According to SCAN, trigonal Ta3TiC2Sn2 [No. 156] has a density of states within about 0.2 eV of the Fermi level of 0.426 states/eV per atom. At the r²SCAN level, Hf4InAl [P-6m2] shows a density of states within about 0.2 eV of the Fermi level of 0.901 states/eV per atom. At the r²SCAN level, tetragonal CuIrW2 [No. 139] shows a density of states within about 0.2 eV of the Fermi level of 1.013 states/eV per atom, a mean Fermi velocity of 3.286 10⁵ m/s, a Drude plasma energy (mean over directions) of 5.324 eV, a Drude plasma energy (in the basal plane) of 5.898 eV, a Drude plasma energy (along c) of 3.933 eV and a resistivity times mean free path, ρλ (mean over directions) of 7.978 10⁻¹⁶ Ω m². According to r2SCAN+SOC, orthorhombic ZrSc2N [No. 71] has a density of states within about 0.2 eV of the Fermi level of 0.818 states/eV per atom and a mean Fermi velocity of 2.862 10⁵ m/s. At the mBEEF level, tetragonal Ga2SbS4 [No. 87] (remark: doubtful: a missing or small moment may come from starting with too little spin, or none) shows a density of states within about 0.2 eV of the Fermi level of 0.721 states/eV per atom. At the GGA-PBEsol level, tetragonal PtRh2Ru [No. 119] (uniaxially strained by +1% along [001]) shows a density of states within about 0.2 eV of the Fermi level of 1.179 states/eV per atom, a mean Fermi velocity of 4.500 10⁵ m/s, an energy relative to the unstrained cell of 1.427 meV/atom and a uniaxial stress, positive in tension of 3.402 GPa. According to HSE12, trigonal In2Cu3 [No. 164] has a density of states within about 0.2 eV of the Fermi level of 0.207 states/eV per atom. At the optB88-vdW level, A7 Sb ([1-100], [0001] shear strain component = +1.12%) shows a density of states within about 0.2 eV of the Fermi level of 0.063 states/eV per atom, an energy relative to the unstrained cell of 0.352 meV/atom and a shear stress of 0.320 GPa. At the SCAN level, tetragonal Nb7Ta [No. 123] (at the lattice parameters of TaW7) shows a density of states within about 0.2 eV of the Fermi level of 1.298 states/eV per atom. According to mBEEF, orthorhombic Al2In2As3N [No. 38] has a density of states within about 0.2 eV of the Fermi level of 0.104 states/eV per atom. At the LDA level, NiAs-type VP (atoms initially in the NiAs-type arrangement) shows a density of states within about 0.2 eV of the Fermi level of 0.656 states/eV per atom. At the rev-vdW-DF2 level, orthorhombic CuPd2Ca2 [No. 71] shows a density of states within about 0.2 eV of the Fermi level of 0.349 states/eV per atom.